Simulation summary

Calculations on the (110) surface of SrB<sub>6</sub> (Pm-3m) (11.9 Å film) with GGA-PBE (remark: doubtful: the cell isn't fully relaxed) yield a surface formation energy of 2.9 J/m². With PET-MAD-S 1.6 (machine-learned potential), we obtain for the (100) surface of TiMo (Cmmm) (11.1 Å film) a surface formation energy of 2.7 J/m². With GGA-PBEsol, we obtain for the (100) surface of MgSiO<sub>3</sub> (C2/m) (12.6 Å film) (remark: doubtful: it includes the strain energy of another functional's geometry) a surface formation energy of 0.3 J/m². With r²SCAN, we obtain for the (001) surface of Al<sub>4</sub>Ni<sub>3</sub> (C2/m) (18.6 Å film) (remark: doubtful: it includes the strain energy of another functional's geometry) a surface formation energy of 2.3 J/m². Calculations on the (0001) surface of D019 AlZr<sub>3</sub> (5.0 Å film) with PET-OMAD-S (machine-learned potential) yield a surface formation energy of 1.6 J/m². Calculations on the (10-10) surface of Pd<sub>6</sub>GeSi<sub>2</sub> (P-62m) (11.3 Å film) with r²SCAN yield a surface formation energy of 1.5 J/m². Calculations on the (110) surface of CdAuSb (F-43m) (4.7 Å film) with PET-OMat-S (machine-learned potential) yield a surface formation energy of 0.3 J/m². With PET-OMat-S (machine-learned potential), we obtain for the (11-20) surface of Ge<sub>3</sub>C (P-6m2) (5.5 Å film) a surface formation energy of 0.2 J/m².